DFT results

When a germanium atom occupying a carbon lattice site in 4H-SiC (space group No. 186) (on the 2b site with 4 Si neighbours at a mean 1.88 Å) is calculated with DFT-r2SCAN (remark: this charge state isn't settled), the r_min(Ge–Si), charge state q = +2 is 2.19 angstrom and the germanium displacement from the lattice site in the +2 charge state is 0.04 angstrom.